Q: What does HISS give for Ca substituting for Rb in RbKS (Pnma) (1 in 8)?
A: The calculated widest gap near the Fermi level is 2.670 eV, the calculated gap between filled and empty levels is 0.341 eV, the net spin moment of the cell is 1 μB and the largest spin moment on one atom is 0.110 μB.